Computed values

gaseous SbCl2(NHtBu), name: (tert-butylamido)dichloroantimony by binary-encounter-Bethe (BEB) theory on G0W0 levels//ωB97X-D3(BJ) (remark: not checked against measurements) => total electron ionization cross section at 70 eV 25.3 Å², total electron ionization cross section at 100 eV 24.2 Å², total electron ionization cross section at 200 eV 18.7 Å², total electron ionization cross section at 500 eV 10.8 Å², total electron ionization cross section at 1000 eV 6.45 Å²
gaseous VH3, name: vanadium trihydride by binary-encounter-Bethe (BEB) theory on G0W0 levels//ωB97X-D3(BJ) (remark: not checked against measurements) => total electron ionization cross section at 70 eV 5.75 Å², total electron ionization cross section at 100 eV 5.55 Å², total electron ionization cross section at 200 eV 4.45 Å², total electron ionization cross section at 500 eV 2.67 Å², total electron ionization cross section at 1000 eV 1.64 Å²